V5Nb in C2/m by GGA-PBEsol => volume per atom 13.7 Å^3/atom